Q: What does HSE06 give for GeC2O6 in C222, #21?
A: The theoretical band gap is 6.08 eV.

Q: What does PBE give for Ni3Ag3Sn2 in P-4m2, #115?
A: The theoretical band gap is 0.00 eV.